We ran DFT-r2SCAN on an interstitial F atom in W (Pm-3n) (F at its preferred site, with 5 W in its coordination shell) and found that its minimum F-W distance is 2.08 Å and its F offset from the nearest ideal W position is 1.79 Å.

When a C atom (bonded to 1 H at 1.08 Å and 3 Si at 1.86 to 1.87 Å; bonded to the added H; 0.8 Å into the 4H-SiC from the interface at the C face (000-1) of 4H-SiC) at interstitial H (charge 0; spin moment 1 μB; 0.3 Å into the amorphous SiO2 from the interface at the C face (000-1) of 4H-SiC) in a stack of SiO2/4H-SiC stack with (0001) and (000-1) interfaces is calculated with r²SCAN ΔSCF on HSE06 geometries (remark: atoms' shifts narrowly missed their lab check; one small model of the interface; the mean of any spin-split line), the C 1s binding energy shift with respect to the average in the interior of defect-free 4H-SiC is 0.06 eV.

When Ga on Zn's site next to a vacancy of Zn in InGaZnO4 (P2/m) (Ga and Zn ordered in rows, charge -1) is calculated with DFT-r2SCAN (remark: such values missed their lab check), the initial-state O 1s core-level binding energy shift relative to the pristine crystal for an atom 1.4 Å from the defect center is -0.52 eV, the initial-state O 1s core-level binding energy shift relative to the pristine crystal for an atom 1.6 Å from the defect center is -0.40 eV, the initial-state ΔE_B(O 1s) w.r.t. perfect crystal (avg. of 2 atoms at r = 2.8 Å from defect center, lower-valued of 2 site types at this r) is -1.12 eV, the initial-state O 1s core-level binding energy shift relative to the pristine crystal, averaged over 2 atoms at 2.8 Å from the defect center (higher value of 2 inequivalent site types at that distance) is -0.17 eV, the initial-state O 1s core-level binding-energy shift relative to the perfect crystal (single atom 3.4 Å from the defect center, lower value of the 2 inequivalent sites at that distance) is -1.12 eV and the initial-state ΔE_B(O 1s) w.r.t. perfect crystal (one atom at r = 3.4 Å from defect center, higher-valued of 2 site types at this r) is -0.14 eV.

When gaseous Ru(C6H6) (name: (benzene)ruthenium) is calculated with ωB97M-V//ωB97X-D3(BJ), the cation relaxation energy (E_relaxed − E_neutral geometry) is -0.12 eV and the ΔE_relax (anion, neutral geometry → anion geometry) is 0.00 eV.

We ran HISS on a Zr monovacancy in ordered Hf0.5Zr0.5O2 (Pc) (μ_tot(q = 0) = 0 μB, μ_tot(q = -1) = 1 μB) (remark: the same atoms are lower as another defect; a lower electronic state was found; from an extrapolated curve; such values missed their lab check) and found that its Franck–Condon relaxation energy in charge state -1 after a vertical transition from charge state 0 is 5.13 eV.

When the aqueous conversion of [Cu(H2PO4)(H2O)3] (roughly tetrahedral, singlet, ligand bound by 1 phosphoryl O, protonated at phosphoryl O ×2) to [Cu(H2PO4)(H2O)] (linear, singlet, ligand bound by 1 phosphoryl O, protonated at phosphoryl O ×2) (balanced by liquid water; ligand, in any protonation state: phosphate) is calculated with r²SCAN-D4/SMD//B3LYP-D4 with no outer waters (remark: not checked against measurements), the standard Gibbs energy change at 25 °C is -8.0 kJ mol⁻¹.

We ran DFT-r2SCAN on a Σ19 (116)[1-10] symmetric tilt bicrystal of bcc Mo with O at the grain boundary (solute coverage of 1.63 nm⁻²) (remark: this method missed its lab check) and found that its solute segregation energy from its most stable site in bulk Mo to the most favourable segregation site (negative for exothermic segregation) is -2.74 eV.

We ran DFT-r2SCAN on NiAl (Pm-3m) (compressive loading in the [110] direction, uniaxial stress state) and found that its transverse strain along [001] at 12% compressive strain is 14.8 % and its transverse strain along [001] at 14% compressive strain is 17.9 %.

When gaseous BMe(PH3)⁺ (doublet, rearranged, cation of: methyl(phosphine)boron) is calculated with ωB97X-D3(BJ) (remark: a structure keeps a stray imaginary mode), the ZPE is 1.765 eV.

When the 180° domain wall on (11-20) in R3c LiNbO3 (the Y wall, at +2% biaxial strain across the polar axis) is calculated with HSE06 on r²SCAN+rVV10 geometries (remark: not checked against measurements), the domain wall energy is 180.5 mJ/m² and the domain-wall sideways-motion barrier per unit area (entire wall advancing one step) is 32.4 mJ/m².

We ran DFT-HSE06 on Mn on Ga's site in β-Ga2O3 (C2/m) (charge 0, spin 2, on the Ga site with 6 O at a mean 2.00 Å, about C1 symmetry, nucleus: Mn with 6 O at 1.92 to 2.21 Å, part of the defect and with the most spin) (remark: transition-metal guests' couplings missed their lab check; the orbital term is left out, and may be large) and found that its ⁵⁵Mn isotropic hyperfine coupling constant is -131 MHz and its ⁵⁵Mn anisotropic hyperfine coupling b (A∥ = a + 2b) is 32.5 MHz.

We ran RPBE on r²SCAN geometries on Y_Ti in a-TiN (averaged over sites) (remark: not checked against measurements; a learned potential made the glass; sites were chosen for an easy hop of the host's atom) and found that its defect-pair binding energy with a neighbouring V_Ti (positive: attractive, negative: repulsive) is 0.34 eV, its E_m (hop into adjacent Ti vacancy) is 0.91 eV and its activation energy of the vacancy hop relative to that of Ti itself (difference in barriers minus vacancy binding) is -0.58 eV.

We ran LAK on r²SCAN geometries on an O atom (bonded to 2 In and 1 Zn at 1.89 to 2.14 Å) in In-Ga-Zn oxide (amorphous, 2:1:1 metal atomic ratio) (sample 1, generated by quenching, no defect introduced) (remark: such values missed their lab check; a learned potential made the glass) and found that its ¹⁷O quadrupolar coupling constant C_Q is 4.17 MHz.

We ran rev-vdW-DF2 on the elementary step Mo(NH2)Cl* → MoCl* + NH2* on the Mo/N termination of β-Mo2N(001) (remark: this method missed its lab check; the program warned about an electronic state) and found that its activation energy (E_a) relative to the adsorbed reactant state is 1.18 eV.

We ran r²SCAN-D4//PBE0-D3(BJ) on the gas-phase reaction ZrI4 + H2S → ZrI3(SH) + HI (remark: not checked against measurements) and found that its ΔH_rxn at 298 K is 51.4 kJ mol⁻¹.

When S on Mo's site in free-standing monolayer MoS2 (2H) under 2% biaxial tension is calculated with DFT-HSE06 (remark: not checked against measurements), the formation energy when neutral (from α-S and bcc Mo) is 6.62 eV, the E^f(q = 0) at the Mo-rich limit is 8.07 eV and the E^f(q = 0) at the S-rich limit is 3.74 eV.

When CH2C_ads on nickel (111) is calculated with optB88-vdW//rev-vdW-DF2 (remark: the same calculation in rev-vdW-DF2 missed its lab check), the formation energy (reference species: CH4(g), H2(g)) is 2.04 eV.

We ran HSE06-D3(BJ)//r²SCAN+rVV10 on the etch reaction CuCl2(s) + HCOOH(g) → CuCl(HCOO)(g) + HCl(g) of periodic bulk crystal of CuCl2 (C2/m) (remark: only r2SCAN+rVV10 has a lab check's verdict) and found that its overall reaction energy per removed atom is 2.20 eV.

When HfO2 (polar orthorhombic, Pca2_1) with Zr on 25% of cation sites, dopants filling adjacent cation planes in turn, the planes perpendicular to the orthorhombic c axis of the polar phase (homogeneous switching, Pca2_1 → Pbcm → Pca2_1 with O crossing the cation planes, stress-free Hf24Zr8O64 cell) is calculated with DFT (LDA) (remark: not checked against measurements), the transition-state energy for polarization switching, relative to the initial polar state is 157.4 meV per formula unit, the energy of the switched state relative to the initial state, with the dopant sites unchanged is 0.0 meV per formula unit and the half of the polarisation reversal 2P_s along the c-axis is 67.1 μC/cm².

When a parallel bilayer of WSe2 with its upper layer shifted 1/6 of the cell's long diagonal from AbA AbA stacking (at -4% biaxial strain, sites lettered from the bottom, anions in capitals, AbA BcB is at 1/3) is calculated with r²SCAN+rVV10 (remark: not checked against measurements), the ΔE relative to AbA BcB stacking is 36.44 meV per unit cell, the interlayer distance between facing atomic planes is 3.633 Å and the potential step ΔV (upper minus lower vacuum) is -5.9 mV.

We ran detailed balance with unit sticking on rev-vdW-DF2 on CH2NH* on Si-terminated IrSi(011) (setting with b < a < c) (remark: this method missed its lab check on binding energies) and found that its log10 k_des (s⁻¹) at 200 °C is 0.9, its log10 k_des (s⁻¹) at 300 °C is 3.8 and its log10 k_des (s⁻¹) at 400 °C is 5.9.

When the gas-phase reaction SiH3(vinyl) → SiH2 + C2H4 is calculated with transition-state theory on ωB97M-V//PBE0-D3(BJ) (remark: not checked against measurements), the log10[k∞(200 °C)/s⁻¹] is -17.7, the log10[k∞(300 °C)/s⁻¹] is -12.2 and the log10[k∞(400 °C)/s⁻¹] is -8.4.

We ran HSE06-D3//r²SCAN+rVV10 on atomic O adsorbed on GaN(0001), with three Cl for every four top Ga atoms (coverage 0.95 per nm²) (remark: not checked against measurements; the slab has an unscreened polarization field; a bond of the surface opens) and found that its adsorbate binding energy E_b (more negative = stronger binding) is -2.29 eV and its ΔE_ads relative to ½ O2(g) is 0.42 eV.

When a Pbcn HfO2 (101) slab in vacuum (7 cation layers) (hkl relative to a 4.9 Å × 5.7 Å × 5.2 Å cell, unpassivated) is calculated with r²SCAN+rVV10 (remark: not checked against measurements), the effective coordination number in cation layer 1, counted from the surface with the higher vacuum level is 4.9, the effective coordination number in cation layer 2, counted from the surface with the higher vacuum level is 5.4, the effective coordination number in cation layer 3, counted from the surface with the higher vacuum level is 5.8, the effective coordination number in cation layer 4, counted from the surface with the higher vacuum level is 5.9, the effective coordination number in cation layer 5, counted from the surface with the higher vacuum level is 5.8 and the effective coordination number in cation layer 6, counted from the surface with the higher vacuum level is 5.5.

We ran HSE06-D3(BJ)//r²SCAN+rVV10 on the reaction O-H* + Ru(dmbd)(CO)3 → O-Ru(CO)3(dmbd·H)* (Ru(dmbd)(CO)3 = tricarbonyl(2,3-dimethylbutadiene)ruthenium) on amorphous WO3 with an OH density of 4.1 nm⁻², as a model of native W oxide (supercell area of 1.46 nm²) (remark: r2SCAN+rVV10 missed its lab check on barriers; a lower path may exist; one patch of a glass that a learned potential made) and found that its surface reaction barrier starting from the adsorbed state is 0.54 eV and its saddle-point energy relative to the isolated reactants is -0.16 eV.

When a Si atom (bonded to 4 N at 1.69 to 1.80 Å; 4.3 Å into the amorphous Si3N4 from the interface) in a stack of Si3N4 on Si(001) is calculated with HSE06 ΔSCF (remark: atoms' shifts narrowly missed their lab check; one small model of the interface; the frozen core made Si's shifts 12% too large in test molecules; includes this model's interface dipole), the Si 2p BE shift (reference: mean Si⁰ peak position inside the Si layer) is 2.97 eV.

We ran r²SCAN-D4//ωB97X-D3(BJ) on the homogeneous gas reaction in which TiF4 and BCl3 swap ligands to yield TiClF3 and BCl2F (remark: not checked against measurements; part of the path wasn't followed, so the barrier may be higher) and found that its enthalpy of the singlet transition state relative to the separated reactants at 298 K is 13.6 kJ mol⁻¹.

We ran DFT-r2SCAN on an interstitial B atom in 4H-SiC (spin magnetic moments of 0 and 1 μB in charge states +1 and 0, respectively, metastable in charge state +1) (remark: one charge is never the lowest (negative U); this method missed its lab check) and found that its donor level (+1/0) above E_v is 1.65 eV and its donor level (+1/0) below E_c is 0.95 eV.

We ran PBEsol ΔSCF on r²SCAN+rVV10 geometries on a surface Ru atom (bonded to 9 Ru, and to Cl of the adsorbate; level with the adsorbate-free surface's top heavy atom; one of 4 alike) beside intact adsorbed MoO2Cl2 on clean Ru(0001) surface (adsorption density 0.99 nm⁻²) (remark: its lab check passed, but had no case like this; partly dissociated, with a bond stretched by over 18%; at best metastable, as a reacted form is lower) and found that its E_B(Ru 3d5/2) (E_F = 0, calibrated to one experimental line) is 279.71 eV and its ΔBE(Ru 3d5/2) vs. the substrate peak is -0.28 eV.

We ran TASK on r²SCAN geometries on heavily doped Ge (Fd-3m) with In substituting for 1.85% of the host atoms (8.1×10²⁰ cm⁻³) (periodic dopants in the neutral charge state, undoped r2SCAN lattice vectors, spin-orbit effects omitted, bottom of the conduction band taken at L) (remark: not checked against measurements) and found that its depth of the Fermi level below the VBM (pristine host, same hole density, compensating jellium) is 0.400 eV.

We ran DFT-PBEsol on Al2O3 (R-3c) (corundum-type, [10-1-1] tensile loading, remaining stresses kept at zero) (remark: the same calculation in r2SCAN missed its lab check) and found that its tensile σ_ideal (first true-stress peak) is 20.0 GPa.

We ran harmonic transition-state theory on RPBE//rev-vdW-DF2 on the step MoH2* + H* → MoH* + H2* on the Si-terminated (112) facet of the tetragonal phase of MoSi2 (remark: probably too high; only an estimate, as no saddle converged) and found that its log10(k_f/s⁻¹) at 200 °C, per site at unit coverages is 6.9, its log10(k_f/s⁻¹) at 300 °C, per site at unit coverages is 8.6, its log10(k_f/s⁻¹) at 400 °C, per site at unit coverages is 9.8 and its common logarithm of the rate constant of the back reaction in s⁻¹ per site, at 300 °C and unit coverages is 12.4.